DFT results

Within DFT-PBEsol, a single W atom adsorbed on the Ru(0001) surface at 1/4 ML N coverage (remark: the added element's arrangement is assumed) is found to have a nearest-neighbour distance to Ru at the saddle point for the most facile hop of 2.32 Å, a height h at the TS of the most favorable hop, above the top atom of the clean surface of 0.70 Å, a Bader charge at the saddle point of the lowest-barrier hop of 0.68 e and an unsigned Hirshfeld spin moment of the adatom in the transition state for the easiest hop of 0.00 μ_B. a single Re adatom on bare RuAl(110) was studied in rev-vdW-DF2, where its nearest-neighbour distance to Ru at the saddle point for the most facile hop equals 2.24 Å, its height h at the TS of the most favorable hop, above the top atom of the clean surface equals 1.65 Å, its Bader charge at the saddle point of the lowest-barrier hop equals -0.68 e and its unsigned Hirshfeld spin moment of the adatom in the transition state for the easiest hop equals 0.00 μ_B. Within rev-vdW-DF2, a single N adatom on bare RuO2(110) (remark: the adatom is metastable, as it's lower once it enters or rearranges the surface) is found to have a closest Ru separation at the energetically most favourable adsorption site of 1.62 Å, a h_ad at the global-minimum site (zero at the clean surface's outermost atom) of 0.81 Å, an atoms-in-molecules (AIM) charge at the lowest-energy site of -0.37 e and an adatom local spin magnetic moment, magnitude, by Hirshfeld analysis at the energetically most favourable site of 0.01 μ_B. Within DFT-PBEsol, a single W adatom on Cu(100) with Ru in a quarter of its top layer (remark: a lower site may have been missed; the adatom is metastable, as it's lower once it enters or rearranges the surface; the added element's arrangement is assumed) is found to have a closest Ru separation at the energetically most favourable adsorption site of 2.15 Å, a h_ad at the global-minimum site (zero at the clean surface's outermost atom) of 1.52 Å, an atoms-in-molecules (AIM) charge at the lowest-energy site of 0.44 e and an adatom local spin magnetic moment, magnitude, by Hirshfeld analysis at the energetically most favourable site of 0.00 μ_B.